Simulation summary

When YAgAl (P3m1) is calculated with r²SCAN, the density of states within about 0.4 eV of the Fermi energy is 0.504 states/eV per atom.
When Sn3Ge4 (C2/m) is calculated with PBEsol, the density of states within about 0.4 eV of the Fermi energy is 0.084 states/eV per atom, the Hill-averaged shear modulus GH is 31.38 GPa, the VRH Young's modulus is 78.79 GPa, the νH is 0.256, the hardness (Vickers, empirical estimate) is 4.738 GPa and the polycrystalline longitudinal elastic wave velocity vl is 4.157 km s⁻¹.
When Bi incorporated on the Se sublattice (Bi_Se) (site 3 of 4) in Ta3RuSe8 (Cm) (1 of 16 replaced) is calculated with HISS (remark: doubtful: the cells may differ in a second way, such as a distortion that only some of them made, so their differences needn't come from the stated change), the density of states within about 0.4 eV of the Fermi energy is 0.187 states/eV per atom.
We ran LDA on Na at a substitutional site (Na_V) in bcc vanadium (1 of 32 replaced) and found that its density of states within about 0.4 eV of the Fermi energy is 1.554 states/eV per atom.
When a neutral Ti vacancy defect (Vac_Ti) (site 3 of 4) in Ti8ZnSb2 (P-1) (33-site supercell) is calculated with r²SCAN (remark: doubtful: the average over energy may be far from the value at the Fermi level itself, and can even change the other way), the density of states within about 0.4 eV of the Fermi energy is 1.069 states/eV per atom.
We ran HSE12s on CaPtGe (P31m) and found that its density of states within about 0.4 eV of the Fermi energy is 0.345 states/eV per atom.
When InSnSb (P3m1) is calculated with optB88-vdW (remark: doubtful), the density of states within about 0.4 eV of the Fermi energy is 0.473 states/eV per atom.
When Cu3Au-type TiPt3 is calculated with TM, the density of states within about 0.4 eV of the Fermi energy is 0.738 states/eV per atom.